Simulation summary

According to transition-state theory on RPBE//r2SCAN+rVV10, the etch step *MoCl3 + *Cl → MoCl4(g) (the Mo is an adatom, and takes Cl from the terrace) on Mo(110) with 5.4 Cl per nm² on its terrace (1.12 nm² cell) (remark: not checked against measurements; a structure isn't fully relaxed; its electronic state is in doubt; the products lie above the transition state) has a log10 of the rate constant of crossing the barrier in s⁻¹ (25 °C) of 8.5, a log10 of the rate constant of crossing the barrier in s⁻¹ (250 °C) of 10.1 and a log10 of the rate constant of crossing the barrier in s⁻¹ (600 °C) of 11.0.